Calculated properties

crystal; theory; remark; log10 of the forward rate constant in s⁻¹ at 200 °C; log10 of the forward rate constant in s⁻¹ at 300 °C; log10 of the forward rate constant in s⁻¹ at 400 °C; lg(k_rev/s⁻¹) at 300 °C, site-normalised, unit coverages
the reaction cyclo[C(CH2CH3)(SiH2)CHCHCHCH]* → (EtCp)* + SiH2* on Si-terminated CoSi2(111); harmonic transition-state theory on r²SCAN+rVV10//rev-vdW-DF2; the same calculation in rev-vdW-DF2 missed its lab check on barriers; 8.3; 9.1; 9.7; 4.0